Computed values

Crystal, Symmetry, Case, Functional, Result
ScAlN2, R-3m, -, GGA-PBEsol, static dielectric constant 31.4
PbCuO2, P4/mmm, -, GGA-PBEsol, density of states within about 0.2 eV of the Fermi level 0.329 states/eV per atom; mean Fermi velocity 4.777 10⁵ m/s
ordered WSe0.5Te1.5, Pm, +1.5% uniaxial deformation along [010], r2SCAN+D3(BJ), longest distance from Se to its first shell of neighbours 2.699 Å; mean transverse strain -0.517 %
CaF2-type Ga2Pt, -, cell parameters taken from PtAl2, GGA-PBEsol, elastic constant C44 28.51 GPa
Ni2Co4Hf3Si6, F222, -, GGA-PBEsol, longest distance from Si to its first shell of neighbours 2.311 Å
HfSnSiGeO8, I-4m2, -, MACE-MPA-0 (machine-learned potential), bulk modulus 198 GPa
ordered Hg0.4Zn0.6Se0.2Te0.8, Imm2, ε_biax = -3% in the (001) plane, DFT-LDA, "mean in-plane stress, positive in tension -1.901 GPa"
Na2SiO3, Cmc21, +2% biaxial strain in the (010) plane, WC, electron effective mass 0.47 electron masses